First-principles data

β-Si3N4(0001) with 6.0 OH and 6.0 NH per nm², etch step (*N)SiF3 + HF(g) + NH3(g) → *NH + NH3(g) + SiF4(g) (HF breaking the last Si-N back bond, with NH3 as the proton's relay; once the site has reacted with 2 HF), 1.50 nm² cell by HSE06-D3(BJ)//r2SCAN+rVV10 with a ωB97M-V cluster correction (remark: r2SCAN+rVV10 missed its lab check on barriers; the surface is metastable, as it has a lower form) => barrier height relative to the separated reactants -0.13 eV, reverse energy barrier ΔE‡ relative to an intermediate 1.75 eV, overall Ea (max. rise from any state to a later one, incl. desorption) 1.35 eV
gaseous InMeBr2⁻, doublet, anion of: dibromo(methyl)indium by ωB97X-D3(BJ) => R_In–C 2.198 Å, distance from the indium centre to a ligand bromine atom 2.608 Å, θ(Br–In–Br) 106 deg, θ(Br–In–C) 105 deg
SiH3I on the Si/Ti-terminated C54 TiSi2(131) surface (a < b < c setting) by RPBE//rev-vdW-DF2 (remark: the same calculation in rev-vdW-DF2 missed its lab check; some starts fell apart, so it may be short-lived) => adsorption energy, with more negative values meaning stronger binding -0.79 eV, reaction energy to form it from the gases SiH4, HI and H2 -1.41 eV
gas-phase reaction cyclo[CH(SiI3)CHCHCHCH] → cyclo[CHCHCHCHCHI] + SiI2 by ωB97M-V//PBE0-D3(BJ) (remark: not checked against measurements) => enthalpy of reaction at 298 K 275.5 kJ mol⁻¹
gaseous SiOF, name: fluorooxosilicon by binary-encounter-Bethe (BEB) theory on Hartree-Fock orbitals with an ωB97M-V threshold (remark: not checked against measurements) => electron energy at the ionization cross section maximum 92 eV
gaseous Ni(dmae)2, dmae: 2-dimethylaminoethoxo by PBE0-D3(BJ) (remark: a ground state's spin is unsure) => S–T gap (positive when the singlet is lower) 6.6 kJ mol⁻¹
amorphous WO3 surface bearing 4.1 OH groups per square nanometer, a model of the native oxide on W metal, reaction O-H* + HfCp(NMe2)3 → O-Hf(C5H5)(NMe2)2* + HNMe2 (HfCp(NMe2)3 = (cyclopentadienyl)tris(dimethylamido)hafnium), surface cell area 1.46 nm², p = 10 Pa by transition-state theory on rev-vdW-DF2//r2SCAN+rVV10 (remark: this method missed its lab check on sticking probabilities; an upper limit; no saddle was found; one patch of a glass that a learned potential made) => log10 of the reactive sticking probability at 250 °C 0.0
p(2×1)-O/Mo(110) (0.5 ML, threefold hollow), C atom (bonded to H and 2 C; one of 5 alike) of intact adsorbed PhSH, coverage 0.89 × 10¹⁴ cm⁻² by r2SCAN+rVV10 => length of the C–H bond 1.08 Å, r(C-C) 1.39 Å, Δz above the uppermost heavy atom of the adsorbate-free surface 2.5 Å